First-principles data

A Cl atom (in Cl2OW; bonded to W) of reacted WOCl4 (split into Cl2OW (on Al and O) and 2 × Cl (on Al)) on bare (0001) surface of α-Al<sub>2</sub>O<sub>3</sub> (adsorption density 0.73 nm⁻²) was studied in HSE06 ΔSCF on r²SCAN+rVV10 geometries (remark: not checked against measurements; other products may be lower; less sure, as electrons probably drifted into a level that the hole pulls down), where its Cl 2p3/2 core-level shift (CLS) from the line of Cl bound to W in gas-phase WOCl<sub>4</sub> equals -1.65 eV.

A Cl atom (in Cl2Ti; bonded to Ti; accepting an H bond from N; one of 2 alike) of the adsorbed product of the step N-TiCl3* + H → N-TiCl2* + HCl (earlier: TiCl4 binds at N-H and loses Cl as HCl) on (111) surface of TiN with a full NH overlayer where the next nitrogen layer would lie (adsorption density 1.08 nm⁻²) was studied in r²SCAN ΔSCF on r²SCAN+rVV10 geometries (remark: not checked against measurements; an idealized termination; the product may have lower forms), where its ΔBE(Cl 2p3/2) vs. Cl bonded to Ti in TiCl<sub>4</sub>(g) (adsorbate-free surface work function Φ added) equals -5.22 eV, its Cl 2p3/2 BE shift, initial-state part (adsorbate-free surface WF added, reference: Cl bonded to Ti in gas-phase TiCl<sub>4</sub>) equals -3.51 eV and its electronic relaxation part of the work-function-corrected chlorine 2p3/2 XPS shift vs. Cl attached to Ti in TiCl<sub>4</sub> vapour (Φ of the adsorbate-free surface added) equals -1.71 eV.

A Cl atom (bonded to W, and to Hf of the surface; one of 3 alike) of intact adsorbed WCl6 on hydroxylated monoclinic HfO2(-111), with 2.3 terminal OH and 2.3 bridging OH per nm² (coverage 0.76 per nm²) was studied in PBEsol ΔSCF on r²SCAN+rVV10 geometries (remark: not checked against measurements; at best metastable, as a reacted form is lower; a bond of the surface opens), where its Cl 2p3/2 core-level shift (CLS) from the line of Cl bound to W in gas-phase WCl<sub>6</sub> equals -1.75 eV.